According to r2SCAN+rVV10, the etch step (*Ge)2(*GeI)GeI + Br(g) → (*Ge)2GeIBr + *GeI• (Br• breaking the Ge-Ge dimer bond) on (2×1)-reconstructed Ge(100) carrying one I on every dimer atom (1.28 nm² surface cell) (remark: a ligand bridges two atoms, which the equation doesn't show; its electronic state is in doubt; without the halogen atom's spin-orbit coupling) has a difference in zero-point vibrational energy between the product and the separated reactants of 0.02 eV.
At the r2SCAN+rVV10 level, the etch step (*N)2(*NH)SiF + HF(g) + H2O(g) → (*N)2SiF2 + *NH2 + H2O(g) (HF breaking the Si-N back bond (to *NH), with H2O as the proton's relay) on amorphous Si3N4 with 4.3 NH2 and 4.3 NH per nm² (at the Si that starts bonded to F at 1.61, N at 1.70, N at 1.78 and N at 1.82 Å, whose 1.70 Å bond breaks, 1.16 nm² cell) (remark: its edge-sharing tetrahedra may be unusually reactive; one patch of a glass that a learned potential made; one site of one small amorphous model; the surface is metastable, as it has a lower form) shows a ZPE(separated products) − ZPE(separated reactants) of 0.11 eV.
According to r2SCAN+rVV10, the etch step (*Ge)(*Si)GeH2 + H(g) → (*Si)GeH3 + *Ge• (H• breaking the Ge-Ge back bond; once the site has reacted with 1 H2) on H-terminated Si0.5Ge0.5(100)-(2×1) with one H per dimer atom (at a site with one Ge that starts bonded to H at 1.53, H at 1.54, Si at 2.39 and Ge at 2.43 Å, whose 2.43 Å bond breaks, 1.22 nm² cell) (remark: one random arrangement of the alloy) has a zero-point energy difference, product minus isolated reactants of 0.19 eV.
According to r2SCAN+rVV10, the reaction WF6 → WF5* + F* (dissociative adsorption) on clean TiN(100) (1.16 nm² surface cell) (remark: its electronic state is in doubt; the path was followed in a higher electronic state) has a zero-point vibrational contribution to the energy of reaction, with the separated reactants as the zero of energy and the product as the final state of -0.01 eV.
According to r2SCAN+rVV10, the reaction O-GaEt2* + OH → O-GaEt(OH)* + Et (ligand's substitution by a radical; following O-H* + GaEt3 → O-GaEt2* + C2H6; the grafted Ga is bonded to one O and one OH of the surface) on α-cristobalite SiO2(101) with 4.9 Q3 silanols (single Si-OH) per nm² (1.63 nm² surface cell) has a change in zero-point energy from the separated reactants to the separated products of -0.02 eV.
At the r2SCAN+rVV10 level, the etch step (*Si)(*SiF)SiF2 + H(g) → (*SiF)SiHF2 + *Si• (H• breaking the Si-Si back bond; once the site has reacted with 1 F2) on Si(110), with one F on each top Si atom (1.25 nm² cell) shows a zero-point energy difference, product minus isolated reactants of 0.21 eV.
According to r2SCAN+rVV10, the ligand transfer F* + Al(CH3)3 → CH3* + AlF(CH3)2, which hands CH3 to a top Al atom (originally bonded to 2 O and 2 F; already with 2 CH3 in place of as many F) on fluorinated α-Al2O3(0001) with 10.2 F/nm² (1.37 nm² surface cell) (remark: other bonds change too; the product has a lower form; the starting surface has a lower form) has a ΔE_ZPE for the reaction, from isolated reactants to isolated products of 0.02 eV.